Simulation summary

As2Te3 [P-1], Bi substituting for As (3-fold site), 1 in 20; optB88-vdW; substitution energy: -0.5 eV